Simulation summary

1. Ag2PbSnSe4 (I-4), Sn-site In (In(Sn)), 1 out of 4: PBEsol calculated widest gap near the Fermi level 0.329 eV, calculated gap between filled and empty levels 0.000 eV